Computed values

[CHGNet 0.3.0 (machine-learned potential)] RhPt (11-20) surface (R-3m, rhombohedral), 9.5 Å thick: surface energy γ = 1.54 J/m2